Simulation summary

With PBEsol ΔSCF on r2SCAN+rVV10 geometries, we obtain for a Br atom (bonded to 3 Ru of the surface) of reacted HBr (split into Br (on Ru) and H (on Ru)) on bare Ru(0001) surface (surface coverage 0.99 nm⁻²) (remark: not checked against measurements; other products may be lower) a Br 3d5/2 BE shift (after adding the work function of the surface without adsorbates, reference: Br attached to H in HBr vapor) of -2.78 eV.